Within PET-OMat-S (machine-learned potential), 3C-SiC in F-43m is found to have a total-energy difference E − E_R3m of -4.25 meV per atom.